Simulation summary

SevenNet-l3i5 (machine-learned potential) run on CuPt-type In0.5Ga0.5P finished: elastic constant C44 = 32.26 GPa, Poisson's ratio (Hill average) = 0.249, longitudinal speed of sound in a polycrystal = 4.925 km/s, transverse speed of sound in a polycrystal = 2.846 km/s, elastic Debye temperature = 328.1 K
PBE run on Mg6SiSn2 in Immm, No. 71 finished: energy of formation = -0.17 eV per atom